DFT results

formula  system  theory  remark  result
Cu adsorbed on free-standing single-layer 2H-MoS$_2$  -  HSE06  -  most stable charge with Fermi level in mid gap 1 e; highest stable charge 1 e; lowest stable charge 0.00 e
amorphous phase of In-Ga-Zn-O with 2:1:2 cation stoichiometry  In atom (bonded to 6 O; 3.86 Å from the defect) at interstitial H (charge +1; as a hydroxyl; nearest metals Zn at 2.5 Å, Zn at 2.5 Å, Zn at 2.5 Å, In at 2.6 Å and In at 2.7 Å)  HSE06 on r2SCAN geometries  such values missed their lab check, which had only other elements; a learned potential made the glass; the structure isn't a minimum in HSE06  quadrupole coupling C_Q of ¹¹⁵In 365 MHz